NpLi4O5 (I4/m) was studied in hybrid DFT (HSE06), where its energy of formation equals -2.5 eV per atom.